MoZnN₂ [P6₃/mmc] (ε_biax = +1.5% in the (101̄0) plane) was studied in PBEsol, where its lowest optical phonon at the zone centre (negative if imaginary) equals 46.24 cm⁻¹.

Within MACE-MPA-0 (machine-learned potential), Sr2LaFeO6 [Fm-3m] (remark: not the ground state) is found to have a lowest optical phonon at the zone centre (negative if imaginary) of -153.6 cm⁻¹.

Within PET-MAD-S 1.6 (machine-learned potential), ordered NbAs₀.₂₅P₀.₇₅ [Pmm2] (ε_biax = -3% in the (001) plane) is found to have a lowest optical phonon at the zone centre (negative if imaginary) of 81.07 cm⁻¹.

Within Stillinger-Weber (force field), ordered ZnS₀.₂Se₀.₄Te₀.₄ [R3m] is found to have a lowest optical phonon at the zone centre (negative if imaginary) of 42.50 cm⁻¹.

Zr₃Mg [I4/mmm] was studied in LDA, where its lowest optical phonon at the zone centre (negative if imaginary) equals 109.8 cm⁻¹.

Within PET-OMat-S (machine-learned potential), Ga₂Fe₂YC [P4/mmm] (ε_biax = +1.5% in the (001) plane) is found to have a lowest optical phonon at the zone centre (negative if imaginary) of 151.9 cm⁻¹.

Within SevenNet-0 (machine-learned potential), ordered Ga₀.₈Al₀.₂Sb₀.₆As₀.₄ [Imm2] is found to have a lowest optical phonon at the zone centre (negative if imaginary) of 47.29 cm⁻¹.

Within PBEsol, SnMgPb₂Se₄ [P2/m] ([010] axis strained uniaxially by +0.75%) is found to have a lowest optical phonon at the zone centre (negative if imaginary) of 37.72 cm⁻¹.

Zn₃Sc₄Si [R3̄m] was studied in PET-MAD-S 1.6 (machine-learned potential), where its lowest optical phonon at the zone centre (negative if imaginary) equals 92.21 cm⁻¹.

Within HSE06, ordered ZnS₀.₂₅Se₀.₇₅ [Pmmm] is found to have a lowest optical phonon at the zone centre (negative if imaginary) of -95.21 cm⁻¹.

Ta₂ScLaO₈ [C2] (-3% biaxial strain in (100), no Poisson relaxation) was studied in PBEsol, where its lowest optical phonon at the zone centre (negative if imaginary) equals 97.85 cm⁻¹, its mean electronic relative permittivity equals 5.210 and its long-wavelength refractive index (mean over directions) equals 2.283.

Within PET-OMAD-S (machine-learned potential), PbSiGe₆ [I4̄] (ε_biax = +1% in the (001) plane) is found to have a lowest optical phonon at the zone centre (negative if imaginary) of 54.27 cm⁻¹.

Within LDA, InRuLi₂ [F4̄3m] is found to have a lowest optical phonon at the zone centre (negative if imaginary) of 183.4 cm⁻¹.

ordered Sn₀.₅Ge₀.₅S₀.₂₅Se₀.₇₅ [R3m] was studied in PBEsol (remark: doubtful: it relaxed to a cell whose proportions differ from the given one's by over 8%), where its lowest optical phonon at the zone centre (negative if imaginary) equals 29.10 cm⁻¹.

Within PBEsol, NiV₄ [C2/m] (ε_biax = -3% in the (001) plane) is found to have a lowest optical phonon at the zone centre (negative if imaginary) of 139.8 cm⁻¹.

Within PBEsol, ZnCo₄Cr₃ [R3̄m] is found to have a lowest optical phonon at the zone centre (negative if imaginary) of 128.9 cm⁻¹.

Sn₄AsSbBr₂ [P2/m] (fixed Pb₄AsSbBr₂ cell) was studied in r2SCAN (remark: doubtful: differences from other cells or methods may come from unequal k-meshes, smearings or other settings), where its lowest optical phonon at the zone centre (negative if imaginary) equals -42.64 cm⁻¹.

Within rVV10, GeAs₂STe₃ [R3m] (fixed GeSb₂STe₃ cell) is found to have a lowest optical phonon at the zone centre (negative if imaginary) of -80.69 cm⁻¹.

AlInBAs₃ [Cm] was studied in PET-MAD-S 1.6 (machine-learned potential), where its lowest optical phonon at the zone centre (negative if imaginary) equals 76.55 cm⁻¹, its mean lattice thermal conductivity at 300 K equals 22.66 W/(m K) and its mean lattice thermal conductivity at 300 K with a single isotope of each element equals 22.77 W/(m K).

Within PBEsol, AlNi₂AgO₄ [I4̄2m] (ε_biax = -1.2% in the (110) plane) is found to have a lowest optical phonon at the zone centre (negative if imaginary) of 50.78 cm⁻¹.

CuCo₂Ni₃ [P3̄m1] (fixed Ti₃Co₂Cu cell) was studied in PBEsol, where its lowest optical phonon at the zone centre (negative if imaginary) equals -38.52 cm⁻¹.

Within PBEsol, ordered InP₀.₂As₀.₄Sb₀.₄ [C2/m] (strained +4.5% in shear between [001] and [010]) is found to have a lowest optical phonon at the zone centre (negative if imaginary) of 34.91 cm⁻¹.

HfTeSe [C2/m] (ε_biax = +1.5% in the (100) plane) was studied in r2SCAN+D3(BJ), where its lowest optical phonon at the zone centre (negative if imaginary) equals 54.88 cm⁻¹.

Within PBEsol, BeMg4Se5 [I-4] is found to have a lowest optical phonon at the zone centre (negative if imaginary) of 83.45 cm⁻¹, a mean electronic relative permittivity of 5.084, a long-wavelength refractive index (mean over directions) of 2.255 and a birefringence (extraordinary less ordinary index) of 0.003.